isotropic Eliashberg theory in r²SCAN gives Sc4CON2 (space group P4/mmm) (spin-orbit: if heavy) a Tc (isotropic Migdal–Eliashberg) of 0.0 K.